[DFT (r2SCAN)] w-AlN:Sc with Sc at 25% of cation sites, σ = 0, single SQS configuration, Al36Sc12N48 (remark: the same calculation in r2SCAN+rVV10 missed its lab check): εxx^∞ (x ⊥ c) = 4.77, high-frequency relative permittivity ε∞ along c = 4.99